First-principles data

According to r2SCAN meta-GGA, the BaTiO3(110) surface (space group P4mm, #99) (tetragonal perovskite structure, 16.8 Å slab, a cut that shares one atomic plane's atoms between the two sides, with O outermost on both sides, reconstructed in a cell of 6.96 × 6.96 Å at 107°, for the O atom 0.97 Å below the outermost atom) (remark: in r2SCAN the structure is unstable, or nearly so, even before it's strained; may depend on the slab's thickness) has a Bader charge of -1.28 e and a shortest O-Ti distance of 1.852 Å.
According to r2SCAN meta-GGA, an O atom (bonded to 3 In and 1 Zn; 3.49 Å from the defect) at an O vacancy holding one H (charge -1; as H on metal; the missing O was bonded to 1 In and 2 Ga; nearest metals Ga at 1.7 Å, Ga at 1.8 Å, In at 2.4 Å, Zn at 2.8 Å and Zn at 3.2 Å) in am-InGaZnO4 (remark: such values missed their lab check; a learned potential made the glass; metals trap two of the electrons, and in HSE06 such forms are almost never as stable as charge +1) has a quadrupole coupling C_Q of ¹⁷O of -2.24 MHz and a field-gradient asymmetry η of 0.48.
According to HSE06 (partly with r2SCAN force constants) + T-matrix and Boltzmann transport, Ni_{i} in baddeleyite (ZrO2) (charge +2, no free-carrier scattering, 1e20 defects/cm³, averaged over directions) (remark: the same calculation in r2SCAN missed its lab check on dopants that give free carriers; the defect's scattering is probably a little low; the host's anharmonic force constants fit less well than usual) has a reduction of the lattice thermal conductivity at 300 K of 12 % and an added thermal resistivity at 300 K of 12 m K/kW.
According to DFT (PBEsol), the band of the rock of CH3 bonded to N (mixed with the rock of CH3 bonded to C; the higher in wavenumber of 2 such; 2 modes per cell) at the reacting site before the step N-Hf(NH2)(NEtMe)2* + NH3 → N-Hf(NH2)2(NEtMe)* + HNEtMe (earlier: Hf(NEtMe)4 binds at N-H and loses NEtMe as HNEtMe, then NH3 replaces the grafted group's NEtMe with NH2, releasing HNEtMe) on (0001)-oriented β-Si3N4 with 6.0 NH2 and 6.0 NH surface species per nm² (1.5 nm² cell) (remark: not checked against measurements; rough, from few k-points) has an infrared intensity (per cell, summed over both in-plane directions) of 140 km/mol.
At the r2SCAN molecular dynamics level, the recoil ejection of N from the surface of GaN(0001), with H on three in four of the top Ga atoms (kick along the outward normal to the N atom, which has 4 N-Ga bonds to the surface and lies 2.31 Å below the highest atom, 1.05 nm² cell at 0 K, one trajectory after a recoil of 11.93 eV) shows a magnetic moment within the N's atomic spheres (at 4.29 fs) of 0.00 μB, a magnetic moment within the N's atomic spheres (at 8.95 fs) of 0.00 μB, a magnetic moment within the N's atomic spheres (at 13.29 fs) of 0.00 μB, a magnetic moment within the N's atomic spheres (at 20.12 fs) of 0.89 μB, a magnetic moment within the N's atomic spheres (at 27.63 fs) of 1.20 μB and a magnetic moment within the N's atomic spheres (at 37.94 fs) of 1.56 μB.
According to binary-encounter-Bethe (BEB) theory on G0W0 levels//ωB97X-D3(BJ), gaseous CO2 (name: carbon dioxide) (remark: this method missed its lab check) has a peak total electron-impact ionization cross section of 4.11 Å².
According to PBE0-D3(BJ)/SMD//B3LYP-D4, the splitting of the silicon–oxygen bond in Si(OH)3-OH by an F⁻ ion in water (no further explicit waters, etchant at 1 mol/L, associative path) (remark: this method missed its lab check; with so few waters the barrier may be far off) has a Gibbs energy barrier at 25 °C (largest rise from the reactants or any minimum reached first) of 59.1 kJ/mol and a log10 of the Eyring rate per bond in s⁻¹ (25 °C, 1 mol/L of etchant) of 2.4.
At the rev-vdW-DF2 level, an ordered monolayer of the carboxylic acid C7H5F9O2 (R-COOH → RCOO* + ½ H2, R = 1H,1H,2H,2H-perfluorohexyl) on clean Pt(111) (2.5 molecules per nm², 1 per cell) (remark: this kind of calculation missed its lab check; such changes were mostly too negative) shows a change in work function on coating of -0.17 eV.
According to HSE06 hybrid DFT, Ir on Sc's site in cubic Sc2O3 (space group Ia-3) (on the 8a site with 6 O neighbours at a mean 2.12 Å) has a distance from the Ir atom to its nearest neighbour, O (charge 0) of 2.09 Å, a displacement of the Ir atom from the lattice site (charge 0) of 0.01 Å, a distance from the Ir atom to its nearest neighbour, O (charge -1) of 2.12 Å, a displacement of the Ir atom from the lattice site (charge -1) of 0.00 Å, a distance from the Ir atom to its nearest neighbour, O (charge -3) of 1.97 Å and a displacement of the Ir atom from the lattice site (charge -3) of 1.19 Å.
According to DFT (PBEsol), fcc Cu Σ5(310)[001] STGB (Mn on a host site at the boundary) (one Mn atom per 0.20 nm² of boundary, pulled along its normal at 0 K with the lateral lattice held, 40-site bicrystal 3.6 Å across at its narrowest with boundaries 12 Å apart) (remark: not checked against measurements; too small to tell from the scatter between runs) has a change in the ideal tensile strength from the clean boundary's of 9.4 %.
At the HSE06 hybrid DFT level, F on O's site next to Ti on Hf's site in monoclinic HfO2 (space group P21/c) (charge 0, spin 1/2, on the O site with 3 Hf at a mean 2.08 Å, about C1 symmetry, nucleus: O with 1 Ti at 2.10 Å and 3 Hf at 2.13 to 2.23 Å, 2.1 Å from the atom with the most spin) shows an isotropic ¹⁷O hyperfine coupling a of 2.63 MHz, an axial ¹⁷O hyperfine coupling b (A∥ = a + 2b) of -2.11 MHz, a quadrupole coupling eQVzz/h of ¹⁷O of -0.99 MHz, a field-gradient asymmetry η of 0.83, a net spin on the atom (in its Voronoi cell) of 0.015 electrons and a net p spin on the atom (in its PAW sphere) of 0.002 electrons.
At the HSE06 ΔSCF on r2SCAN+rVV10 geometries level, a surface O atom (bonded to 3 Al, and to Ga of the adsorbate; 0.1 Å below the adsorbate-free surface's top heavy atom; one of 3 alike) beside intact adsorbed GaCl3 on Al2O3(0001) (α phase, clean surface) (coverage 0.73 per nm²) (remark: its lab check passed, but had no case like this) shows a core-level O 1s binding energy (from the vacuum level of the adsorbate-free surface, calibrated to one measured line) of 536.28 eV and a core-level O 1s binding-energy shift (relative to the substrate's own line) of 1.05 eV.
At the ωB97M-V//ωB97X-D3(BJ) level, the gas-phase formation of MoCl2F4 and HF from MoClF5 and HCl by protonolysis (remark: this method missed its lab check on activation energies) shows an activation enthalpy at 298 K (from separated reactants, singlet path) of 87.9 kJ/mol.
At the HSE06 on r2SCAN geometries level, an O atom (bonded to 3 Ga; 3.55 Å from the defect) at interstitial H (charge -1; as a hydroxyl; nearest metals Ga at 2.4 Å, In at 2.7 Å, Ga at 2.8 Å, Ga at 3.1 Å and Ga at 3.2 Å) in amorphous In-Ga mixed oxide with a molar In-to-Ga ratio of 1:2 (remark: such values missed their lab check; a learned potential made the glass; metals trap two of the electrons, and in HSE06 such forms are almost never as stable as charge +1; includes a lasting rearrangement of the glass) shows a quadrupole coupling C_Q of ¹⁷O of 6.61 MHz.
At the r2SCAN + transition-state theory with a kT/h prefactor level, a C DB with three Si nearest neighbours near the interface of SiO2/4H-SiC, polar faces (0.8 Å into the 4H-SiC from interface 2, the C face, (000-1), of 4H-SiC against SiO2, total charge 0, reaction: C-H → bare C + H on a nearby anion) (remark: one path at one site in one model; the same calculation in HSE06 missed its lab check) shows a log10 of the zero-point-corrected forward rate per second (at 125 °C) of -20.1 and a log10 of the zero-point-corrected forward rate per second (at 400 °C) of -6.4.
At the DD-RSH-CAM level, Pt_{Al} in Ga3AlP4 (space group P-43m, #215) (an ordered alloy) shows a distance from the Pt atom to its nearest neighbour, P (charge +1) of 2.30 Å, a displacement of the Pt atom from the lattice site (charge +1) of 0.22 Å, a distance from the Pt atom to its nearest neighbour, P (charge 0) of 2.31 Å, a displacement of the Pt atom from the lattice site (charge 0) of 0.21 Å, a distance from the Pt atom to its nearest neighbour, P (charge -1) of 2.32 Å and a displacement of the Pt atom from the lattice site (charge -1) of 0.00 Å.
According to HSE06 hybrid DFT, an O vacancy near the interface of amorphous ZrO2 on amorphous Al2O3 (2.0 Å into the amorphous ZrO2 from interface 1, at a site bonded to 3 Zr) (remark: one site in one model; the glass itself may hold the carrier; a lower electronic state wasn't relaxed; not converged with the cell's size; this method missed its lab check) has a vertical level above valence band of amorphous ZrO2 (charge -2 to -1) of 4.11 eV, a relaxation energy after the vertical transition (charge -2 to -1) of 0.75 eV and a mass-weighted displacement ΔQ between the charge states (-1/-2) of 3.8 amu^½ Å.
According to ωB97M-V//ωB97X-D3(BJ), the gas-phase dissociative ionization e⁻ + Ni(dmae)2 → Ni(dmae) + dmae⁺ (rearranged) + 2 e⁻ (dmae: 2-dimethylaminoethoxo) (remark: not checked against measurements) has a thermochemical threshold energy at 0 K of 9.14 eV.
According to RPBE//rev-vdW-DF2, the reaction Sc(Me-amd)Cp2* → Sc(Me-amd)(Cp)* + (Cp)* on Al/Sc-terminated Al3Sc(111) precovered with 15.3 Al per nm² (2.03 nm² cell, Me-amd: N,N'-dimethylacetamidinate) (remark: the surface itself rearranges; the layer rearranges into a higher form than its reference, and a lower one may exist; the path may rise further; only an estimate, as no saddle converged) has an energy of the transition state relative to the gas-phase reactant of 1.81 eV.
According to LAK on r2SCAN geometries, an O atom (bonded to 1 In and 2 Ga; 3.98 Å from the defect) at interstitial H (charge +1; as a hydroxyl; nearest metals Ga at 2.5 Å, In at 2.6 Å, In at 2.9 Å, Ga at 3.1 Å and Ga at 3.2 Å) in amorphous In-Ga oxide (In:Ga = 1:1) (remark: such values missed their lab check; a learned potential made the glass) has a quadrupole coupling C_Q of ¹⁷O of 6.26 MHz.
According to LAK with a full core hole on r2SCAN geometries, an O atom (neighbours In at 2.07 Å (which has 5 O), In at 2.09 Å (5 O), In at 2.12 Å (5 O)) in amorphous In-Zn mixed oxide with a molar In-to-Zn ratio of 5:1 (defect-free, quenched sample 7, 1 eV broadening, energy scale calibrated to ZnO's measured peak) (remark: such values missed their lab check; a learned potential made the glass) has an onset of the O K-edge absorption (where the cross-section reaches 0.25 Mb) of 531.27 eV, a centroid of the O K-edge absorption (over 528 to 548 eV) of 537.95 eV, a peak energy of the O K-edge absorption (1st of 3 peaks) of 532.8 eV, a peak energy of the O K-edge absorption (2nd of 3 peaks) of 535.0 eV and a peak energy of the O K-edge absorption (3rd of 3 peaks) of 537.3 eV.
According to B3LYP-D4/C-PCM, the third transition state for cleavage of the Hf–O bond in the HfO2 cluster model Hf(OH)3-OHf(OH)3 by HF2⁻ in aqueous solution (2 further explicit waters, etchant at 1 mol/L, a path on which the metal first binds the new group; at this point: Hf-F forms) has a magnitude of the imaginary frequency of 81 cm-1.
At the r2SCAN on r2SCAN+rVV10 geometries level, an O atom (in C11H10Co2O5; bonded to C, and to 2 Mo of the surface) of the adsorbed product of the step CCTBA → CO* + C11H10Co2O5* (CCTBA dissociates at its Co-C bond) on bare Mo(110) (coverage 0.89 per nm²) (remark: the product may have lower forms) shows a Bader charge of O (ground state) of -1.14 e, a Bader charge of O (with the core hole, counting its charge) of -0.76 e and an adsorbate's gain of Bader electrons with the core hole (which overstates the charge transfer) of 0.86.
At the ωB97X-D3(BJ) level, an intermediate of the gas-phase ligand exchange WO2Cl2 + BBr3 → WO2BrCl + BBr2Cl (singlet, whose only reacting bonds are the old W-Cl and the new W-Br, off the path) shows a W-Cl distance (bond that the reaction breaks) of 2.29 Å, a W-Cl Mayer bond order (bond that the reaction breaks) of 1.12, a B-Br distance (bond that the reaction breaks) of 3.52 Å, a B-Br Mayer bond order (bond that the reaction breaks) of 0.00, a W-Br distance (bond that the reaction forms) of 2.44 Å and a W-Br Mayer bond order (bond that the reaction forms) of 1.11.
At the r2SCAN+rVV10 level, the reaction HBr(g) → HBr(surface, split or whole) on HBr-adsorbed Cu2O(111) (surface density 7.3 HBr nm⁻², no preadsorbed species) (1.24 nm² cell) (remark: not checked against measurements; a rebuilt layer, which a real surface needn't reach) shows a mean reaction energy (from zero up to this coverage) of -1.74 eV and a mean reaction energy (from 4.8 per nm² up to this coverage) of -1.20 eV.
According to r2SCAN meta-GGA, Re migration by the vacancy mechanism in Hf (space group P63/mmc) (on Hf's site, paired with a vacancy of Hf) (remark: this method missed its lab check on differences between solutes) has an activation energy of diffusion with equilibrium vacancies of 3.33 eV and an activation energy of diffusion at a fixed vacancy concentration of 0.81 eV.
According to r2SCAN meta-GGA, Ni interstitial in a-MgSiO3 (charge +2, mean over cells' lowest sites) (remark: this method missed its lab check; a learned potential made the glass) has a distance from Ni to its nearest atom of 1.97 Å.
At the HSE06 on r2SCAN geometries level, a Ga atom (bonded to 4 O; to 5 O without the defect; 3.43 Å from the defect) at an O vacancy holding one H (charge -1; as H on metal; the missing O was bonded to 1 Ga and 2 Zn; nearest metals Zn at 1.3 Å, Zn at 2.0 Å, Ga at 2.7 Å, Ga at 3.2 Å and Ga at 3.4 Å) in amorphous Ga-Zn mixed oxide with a molar Ga-to-Zn ratio of 1:2 (remark: such values missed their lab check; a learned potential made the glass; metals trap two of the electrons, and in HSE06 such forms are almost never as stable as charge +1; the sign means little, as η is near 1) shows a quadrupole coupling C_Q of ⁷¹Ga of 29.9 MHz.
According to ωB97M-V/SMD//B3LYP-D4, the aqueous cleavage of the In-P bond of In(OH)2(H2O)-PH2 (a cluster model of InP) by water (2 further explicit waters, in pure water, hydrolysis) (remark: this method missed its lab check; includes the metal's uptake of water; the metal may hold too few waters) has a Gibbs energy of the second transition state relative to the separated reactants (In-P breaks, 25 °C) of 35.2 kJ/mol and a Gibbs energy of the product complex relative to the separated reactants (25 °C) of 28.2 kJ/mol.
According to PBEsol on HSE06 geometries, a nearest-neighbor Ti_{Al}–S_{N} pair in wurtzite AlN (space group P63mc, #186) (charge 0, spin 1, about C3v symmetry, nucleus: Al with 4 N at 1.84 to 1.91 Å, 3.19 Å from the atom with the most spin, mean of 6 alike) (remark: the isotropic part lacks core polarization) has an isotropic ²⁷Al hyperfine coupling a of 3.28 MHz and an axial ²⁷Al hyperfine coupling b (A∥ = a + 2b) of 0.46 MHz.
According to LDA on r2SCAN+rVV10 geometries, an unsupported (101) nanosheet comprising 8 cationic layers of orthorhombic Pca21-Hf0.5Zr0.5O2 (polar axis c, Hf and Zr in alternate planes, with 1 × (Cl⁻ added on the positive face and H⁺ added on the negative face) per 37 Å² cell) (remark: not checked against measurements; the bare film is only metastable) has an energy change from the bare film (per pair of charges put on the faces, taking up HCl, negative if favorable) of -3.592 eV.
According to CCSD(T)//ωB97X-D3(BJ), the gas-phase formation of Ta(CH3)3BrCl and HCl from Ta(CH3)3Cl2 and HBr by protonolysis (remark: the same calculation in ωB97M-V missed its lab check on activation energies; its basis overbinds saddles with such heavy atoms, so the barrier is probably too low) has an activation enthalpy at 298 K (from separated reactants, singlet path) of 46.3 kJ/mol.